compound & space group & theory & equilibrium volume at room temperature (r2SCAN + phonons) [A^3/atom] \\
\hline
tetragonal N1 O1 P1 & #88 & r²SCAN, at 300 K with vibrations & 16.41 \\